- BaMgAu2Zn (No. 22), ordered variant in I-4m2: r2SCAN density of electronic states g(E) within roughly 0.4 eV on either side of the Fermi level 0.443 states/eV per atom
- TiNb2MoS8 (Imm2), at 0.5 GPa: rev-vdW-DF2 density of electronic states g(E) within roughly 0.4 eV on either side of the Fermi level 0.650 states/eV per atom
- Os2PO5 (No. 141), -3% [001] uniaxial strain, lateral dimensions fixed: PBEsol density of electronic states g(E) within roughly 0.4 eV on either side of the Fermi level 0.115 states/eV per atom, longitudinal stress in uniaxial tension (+) or compression (−) -7.041 GPa
- InGaSe2 (P4/mmm): PBEsol density of electronic states g(E) within roughly 0.4 eV on either side of the Fermi level 0.366 states/eV per atom
- CoIrSb2O8 (P-1), -0.75% biaxial strain in the (010) plane: r2SCAN density of electronic states g(E) within roughly 0.4 eV on either side of the Fermi level 0.409 states/eV per atom, strain energy per atom 0.722 meV per atom, average in-plane normal stress (+ tensile, − compressive) -1.231 GPa
- SrPtSbAs (No. 8): PBEsol density of electronic states g(E) within roughly 0.4 eV on either side of the Fermi level 0.335 states/eV per atom, ΔE relative to the Amm2 configuration 0.014 meV per atom
- NpSi3 (No. 123), biaxially strained by +1.6% in the (001) plane: HSE06 density of electronic states g(E) within roughly 0.4 eV on either side of the Fermi level 0.424 states/eV per atom, largest local magnetic moment (spin contribution) 3.245 μB, strain energy per atom 6.606 meV per atom, average in-plane normal stress (+ tensile, − compressive) 3.276 GPa
- HfNbSe4 (P-3m1): vdW-DF3-opt2 density of electronic states g(E) within roughly 0.4 eV on either side of the Fermi level 0.388 states/eV per atom
- RhAgP2O8 (No. 12), biaxially strained by +3% in the (001) plane: PBEsol density of electronic states g(E) within roughly 0.4 eV on either side of the Fermi level 0.527 states/eV per atom, largest local magnetic moment (spin contribution) 0.000 μB
- Ba3Ta2CrO9 (No. 164): LDA density of electronic states g(E) within roughly 0.4 eV on either side of the Fermi level 0.148 states/eV per atom, spin polarisation of the electronic states near the Fermi level -70.55 %, largest local magnetic moment (spin contribution) 1.901 μB
- FeCo4Mn8 (No. 12), under 8 GPa pressure: HISS density of electronic states g(E) within roughly 0.4 eV on either side of the Fermi level 0.196 states/eV per atom, spin polarisation of the electronic states near the Fermi level 24.59 %, largest local magnetic moment (spin contribution) 3.821 μB
- SrOsFeSe6 (No. 162): mBEEF (remark: not the ground state) density of electronic states g(E) within roughly 0.4 eV on either side of the Fermi level 0.490 states/eV per atom, spin polarisation of the electronic states near the Fermi level -5.36 %
- Fe2Ni9As (No. 123), under 2.5 GPa pressure: r2SCAN density of electronic states g(E) within roughly 0.4 eV on either side of the Fermi level 0.663 states/eV per atom, spin polarisation of the electronic states near the Fermi level -51.44 %, largest local magnetic moment (spin contribution) 3.187 μB
- NiIrGe2 (No. 14), biaxially strained by -2.25% in the (001) plane: BEEF-vdW density of electronic states g(E) within roughly 0.4 eV on either side of the Fermi level 0.327 states/eV per atom
- MgZrCoRh (P-42m), on the lattice of MgZrRuRh: HSE06 density of electronic states g(E) within roughly 0.4 eV on either side of the Fermi level 0.280 states/eV per atom
- ScFeSb (No. 186), ferromagnetic (0001) planes stacked antiferromagnetically: r2SCAN density of electronic states g(E) within roughly 0.4 eV on either side of the Fermi level 0.749 states/eV per atom, largest local magnetic moment (spin contribution) 2.188 μB
- Ge2Bi2S5 (No. 164), P-3m1 ordering, 14% unlike pairs: r2SCAN+rVV10 density of electronic states g(E) within roughly 0.4 eV on either side of the Fermi level 0.176 states/eV per atom, total energy minus that of the P-3m1 configuration in which 29% of pairs are unlike 31.27 meV per atom
- Y3ScPt4Ag4 (No. 8), +3.6% axial strain in the [100] direction: PBEsol density of electronic states g(E) within roughly 0.4 eV on either side of the Fermi level 0.469 states/eV per atom, strain energy per atom 7.262 meV per atom, longitudinal stress in uniaxial tension (+) or compression (−) 3.329 GPa
- Hg5Cd2Te7 (No. 166), using the Hg5Zn2Te7 cell parameters: PBEsol (remark: doubtful) density of electronic states g(E) within roughly 0.4 eV on either side of the Fermi level 0.449 states/eV per atom
- anticotunnite Mg2Si, under 4 GPa pressure: r2SCAN+rVV10 density of electronic states g(E) within roughly 0.4 eV on either side of the Fermi level 0.157 states/eV per atom
- CMn2 (No. 12), ↑↑ spin arrangement: HSE06 density of electronic states g(E) within roughly 0.4 eV on either side of the Fermi level 0.341 states/eV per atom, spin polarisation of the electronic states near the Fermi level -41.35 %, largest local magnetic moment (spin contribution) 2.715 μB
- Pt4Ag2InGa (No. 123), biaxially strained by +2% in the (001) plane: r2SCAN density of electronic states g(E) within roughly 0.4 eV on either side of the Fermi level 0.274 states/eV per atom, strain energy per atom 6.351 meV per atom, average in-plane normal stress (+ tensile, − compressive) 3.160 GPa
- CuPTe3 (No. 136), biaxially strained by -2.25% in the (001) plane: r2SCAN density of electronic states g(E) within roughly 0.4 eV on either side of the Fermi level 0.424 states/eV per atom, strain energy per atom 6.615 meV per atom, average in-plane normal stress (+ tensile, − compressive) -1.673 GPa
- tetragonal Mo5Si3 (I4/mcm), at 6 GPa: PBEsol density of electronic states g(E) within roughly 0.4 eV on either side of the Fermi level 0.629 states/eV per atom